Within ωB97M(2)//PBE0-D3(BJ), the gas-phase reaction Zr(NMe2)(OH)3 → Zr(OH)3 + NMe2 (remark: not checked against measurements) is found to have a bond-breaking enthalpy at 298 K of 356.7 kJ/mol.
formation of the SiH3⁻ fragment ion from gas-phase Ge(SiH3)3⁻ by neutral loss of Ge(SiH3)2 was studied in ωB97M-V//ωB97X-D3(BJ) (remark: not checked against measurements), where its ΔE of dissociation at 0 K equals 3.41 eV.
A surface Ru atom (bonded to 2 H and 9 Ru, and to C of the adsorbate; 0.1 Å above the adsorbate-free surface's top heavy atom) beside intact adsorbed 3-hexyne on H_fcc/Ru(0001) at θ_H = 1 (surface coverage 0.99 nm⁻²) was studied in r2SCAN on r2SCAN+rVV10 geometries (remark: at best metastable, as a reacted form is lower; a bond of the surface opens), where its Ru Bader charge (ground state) equals 0.24 e and its Bader charge on Ru in the core-hole state, including the charge of the hole equals -0.10 e.
Within r2SCAN+rVV10//rev-vdW-DF2, the reaction CH2CHCHNC* → CH2CHCH* + CN* on Ni-terminated δ-Ni2Si(100) (axes b < a < c) (remark: the same calculation in rev-vdW-DF2 missed its lab check) is found to have an activation energy (Ea) relative to the adsorbed reactant state of 0.98 eV.